DFT results

Task: estimate the DFT (PBEsol) result for In$_{3}$AsSb$_{2}$ (Imm2) (+2.25% isotropic strain within the (001) plane).
Answer: longest In bond length in the first coordination shell 2.847 Å and strain perpendicular to the (001) plane -2.606 %

Task: estimate the optB88-vdW result for VWSeTe$_{3}$ (P3m1) (+2.4% isotropic strain within the (0001) plane).
Answer: net magnetic moment μ 0.2 μB/atom